Simulation summary

Fe4Co [I4/mmm]; PBEsol; lattice parameter a 2.798 Å; unit-cell parameter c 14.07 Å; D_calc 8.513 g/cc; average nearest-neighbor distance 2.421 Å
ZrSnSe4 [P-3m1], -1.2% biaxial strain in the (0001) plane; MACE-MPA-0+D3(BJ) (machine-learned potential); mean atomic volume 24.6 A^3/atom
SiGe7 [P-43m], biaxial ε_∥ = -1.6%, (111) plane; PBEsol; lattice parameter a 5.604 Å; D_calc 5.063 g/cc; average nearest-neighbor distance 2.410 Å; smallest first-neighbour distance of germanium 2.393 Å; maximum first-shell bond length around germanium 2.453 Å; relative change in the (111) interplanar spacing 0.665 %
MnNiAs [P-62m], at 6 GPa; PBEsol; net magnetization 0.81 μB per atom
Hf5TiN6 [P4/mmm]; rVV10; electronic DOS in a window of about ±0.4 eV centered on the Fermi energy 0.336 states/eV per atom
Hf3Al3C5 [P6_3/mmc], biaxial ε_∥ = +0.5%, (0001) plane; PBE; electronic DOS in a window of about ±0.4 eV centered on the Fermi energy 0.084 states/eV per atom; energy relative to the unstrained structure 0.912 meV/atom; average of the two in-plane principal stresses (tension taken as positive) 2.464 GPa
matlockite-type BaFI [P4/nmm], [100] axis strained uniaxially by -0.8%; HSE06@PBE; calculated band gap 4.77 eV
Ti2Nb5 [C2/m]; MACE-MPA-0 (machine-learned potential); wavenumber of the lowest-lying optical phonon at the Brillouin zone centre (negative if imaginary) 62.80 cm⁻¹
WGeSi [P4/mmm]; PBE; electronic DOS in a window of about ±0.2 eV centered on the Fermi energy 0.174 states/eV per atom
Cd4Hg2STe5 [P3m1], -1% uniaxial strain along [0001]; LDA; mean atomic volume 31.9 A^3/atom
NaAlSi2N4 [I-4]; PET-OMAD-S+D3(BJ) (machine-learned potential) (remark: without LO-TO splitting); highest Γ-point phonon frequency 872 cm⁻¹
Ni9Al2Ge [P4/mmm]; r2SCAN; largest local magnetic moment (spin contribution) 0.375 μB